First-principles data

According to transition-state theory with Eckart tunneling on r2SCAN-D4//ωB97X-D3(BJ), the protolytic ligand exchange Hf(N(CH3)2)4 + CH3OH → Hf(N(CH3)2)3(CH3O) + HN(CH3)2 in the gas phase (remark: the same calculation in ωB97M-V missed its lab check on rates; overstated, as the saddle lies below the reactants) has a log10(k_∞/cm³ molecule⁻¹ s⁻¹) at 100 °C of -9.6, a log10(k_∞/cm³ molecule⁻¹ s⁻¹) at 200 °C of -10.4, a log10(k_∞/cm³ molecule⁻¹ s⁻¹) at 300 °C of -11.1 and a log10(k_∞/cm³ molecule⁻¹ s⁻¹) at 400 °C of -11.6. According to r2SCAN+rVV10, the band of the rock of CH2 bonded to C and three Mo (one mode per cell) at the reacting site after the step ZnEt2 → ZnEt* + Et* on clean Mo(110) (1.1 nm² surface cell) (remark: such values missed their lab check in r2SCAN+rVV10; the product may have lower forms) has a vibrational frequency in the harmonic approximation of 645 cm^-1 and a ν̃_harm with H replaced by ²H of 484 cm^-1. At the optB88-vdW//rev-vdW-DF2 level, Rh(acac)(CO)2(a) → Rh(CO)2(a) + acac(a) on Zn-covered Rh(111), 15.9 Zn per nm² (1.57 nm² cell, acac: acetylacetonate) (remark: the same calculation in rev-vdW-DF2 missed its lab check on clean surfaces' barriers; the saddle is mainly another motion than the bond's breaking) shows an E_TS − E_IS, with the adsorbed reactant as initial state of 0.24 eV and a transition-state level on the energy profile, with the gas-phase reactant as zero of -0.84 eV. At the HSE06 level, a Mn substitutional on Al in alpha-Al2O3 (charge 0, spin 2, about C1 symmetry, nucleus: Al with 6 O at 1.85 to 1.97 Å, 2.81 Å from the atom with the most spin) (remark: the isotropic part lacks core polarization) shows a smallest-magnitude principal value of the ²⁷Al hyperfine tensor of 1.59 MHz, an intermediate-magnitude principal value of the ²⁷Al hyperfine tensor of 1.61 MHz and a largest-magnitude principal value of the ²⁷Al hyperfine tensor of 4.35 MHz. At the harmonic transition-state theory on RPBE//rev-vdW-DF2 level, the H-transfer step from adsorbed CH3CH2CH3 to the W(110) surface, CH3CH2CH3* → CH3CHCH3* + H* (remark: the reactant is unbound in this method, so this means little) shows a log₁₀ of the forward rate constant k_f (s⁻¹) at 200 °C of 4.5, a log₁₀ of the forward rate constant k_f (s⁻¹) at 300 °C of 5.9 and a log₁₀ of the forward rate constant k_f (s⁻¹) at 400 °C of 6.9. According to ωB97M-V/C-PCM//B3LYP-D4, Si nitride Si-N bond cleavage by H2F3⁻ (Si(OH)2F-NHSiH3 cluster, aqueous phase) (1 M etchant, 3 more waters treated explicitly, associative channel) (remark: this method missed its lab check; ωB97M-V's Si-N barriers are far below those from measured etch rates) has a Gibbs free energy barrier at 25 °C (largest rise from the reactants or any preceding minimum) of 51.0 kJ/mol and a log10 of the reaction rate per bond in 1/s from the Eyring equation at 25 °C with 1 M etchant of 3.9. According to HSE06 + transition-state theory with a kT/h prefactor, near-interface O vacancy in HfO2/GaN(0001) (0.8 Å into the amorphous HfO2 from interface 1, the Ga face, (0001), of GaN against HfO2, total charge +2, reaction: H in the O vacancy + H on a nearby anion → the vacancy + H2) (remark: one path at one site in one model; may include a change elsewhere in the stack; the reactants have a lower arrangement; not checked against measurements) has an order of magnitude, log10(k/s⁻¹), of the forward rate with zero-point vibrational energy correction at 125 °C of -2.7 and an order of magnitude, log10(k/s⁻¹), of the forward rate with zero-point vibrational energy correction at 400 °C of 3.9. According to PW6B95-D3(BJ)//ωB97X-D3(BJ), the gas-phase protolysis Ti(NH2)3I + NH3 → Ti(NH2)4 + HI (remark: the same calculation in ωB97M-V missed its lab check on transition metals' reaction enthalpies) has an enthalpy of reaction at 298 K of 96.2 kJ/mol. At the HISS level, interstitial H near the interface of SiO2 on Ge(001) (5.6 Å into the amorphous SiO2 from interface 2, bonded to 1 O at charge +1, bonded to 1 Si at charge -1) (remark: one site in one model; one charge is only metastable; its depth differs with its charge; the same calculation in HSE06 missed its lab check) shows an energy of the +1/0 charge transition level above the valence-band maximum of germanium of 2.19 eV and an energy of the +1/-1 charge transition level above the valence-band maximum of germanium of 1.24 eV. According to RPBE//r2SCAN+rVV10, the reaction Bi(CH3)3(g) → Bi(CH3)2* + CH3* (dissociative adsorption; Bi(CH3)2 goes to the P atom and CH3 to the In atom) at two bonded surface atoms (bare In and bare P) on clean (110)-oriented InP surface (cell area 1.47 nm²) (remark: r2SCAN+rVV10 missed its lab check on barriers) has an intrinsic activation energy (adsorbed state to transition state) of 1.25 eV, a transition-state energy relative to the separated reactants of 1.26 eV and an E_a,rev of 1.59 eV. According to r2SCAN+rVV10, a surface Ge atom (bonded to 3 Ge, and to O of the adsorbate; 0.6 Å below the adsorbate-free surface's top heavy atom) beside the adsorbed product of the step AlMe2(OiPr) → AlMe(OiPr)* + Me* on clean (100) surface of germanium with p(2×2) ordering of buckled dimers (adsorbed at a surface density of 0.78 × 10¹⁴ per cm²) (remark: the product may have lower forms) has a d_min(Ge–Ge) of 2.48 Å, a largest bond length d(Ge–Ge) of 2.56 Å and a substrate–adsorbate bond distance d(Ge–O) of 2.03 Å. At the RPBE//rev-vdW-DF2 level, the H adatom on C-precovered, Al-terminated Al3Ti(110) (11.4 C/nm²) (supercell area of 1.4 nm²) (remark: the same calculation in rev-vdW-DF2 missed its lab check on clean surfaces; the surface itself rearranges; may include a further rebuilding of the surface) shows an E_form (ref. H2(g)) of -0.51 eV and an adsorption energy difference from the bare surface (positive if weaker) of -0.52 eV. According to HSE06-D3(BJ)//r2SCAN+rVV10 with a ωB97M-V cluster correction, the etch step (*NH)SiF2(CH3) + HF(g) + NH3(g) → *NH2 + NH3(g) + SiF3(CH3)(g) (HF breaking the last Si-N back bond, with NH3 as the proton's relay) on α-cristobalite SiO2(101) with 4.9 single silanols per nm² (1.63 nm² cell) (remark: r2SCAN+rVV10 missed its lab check on barriers; a lower path may exist; a proton is already shared or passed in the adsorbed state) has a barrier height ΔE‡ above the adsorbed pre-reaction complex of 0.55 eV. According to HSE06-D3(BJ)//r2SCAN+rVV10 with a ωB97M-V cluster correction, the etch step (*C)2(*CH)CH + HCl(g) → (*C)(*CH)CHCl + *CH (HCl breaking the C-C back bond) on H-terminated diamond(100)-(2×1), one H per dimer atom (cell area 1.01 nm²) (remark: r2SCAN+rVV10 missed its lab check on barriers) has a barrier height ΔE‡ above the adsorbed pre-reaction complex of 4.26 eV, a transition-state energy relative to the separated reactants of 4.13 eV, an E_a,rev of 0.69 eV and an overall forward barrier (maximum energy rise between any two states in reaction order) of 4.26 eV. At the r²SCAN level, Y on Mo's site in Mo2N in I41/amd (remark: not checked against measurements; the host's order may not be its lowest; the perfect host can distort, which makes this less sure; the ideal crystal is unstable in this method; may not be converged with the cell's size) shows an Y impurity formation energy, referenced to bulk Y and bulk Mo of -1.28 eV. At the rev-vdW-DF2 level, Ni-terminated δ-Ni2Si(100) (axes b < a < c) precovered with 11.5 H per nm² with adsorbed atomic Cl (supercell area of 1.05 nm²) (remark: this method missed its lab check on clean surfaces; the layer rearranges into a higher form than its reference, and a lower one may exist) shows a chemisorption or physisorption energy (negative if bound) of -3.04 eV and an adsorption energy difference from the bare surface (positive if weaker) of 0.52 eV.